Simulation summary

* diamond cubic Si (Fd-3m), In on Si's site next to interstitial O, charge 0, spin 1/2, about Cs symmetry, nucleus: In with 4 Si at 2.51 to 2.65 Å, part of the defect, 2.65 Å from the atom with the most spin: DD-PBE0 on HSE06 geometries Voronoi atomic spin population ρ 0.128 electrons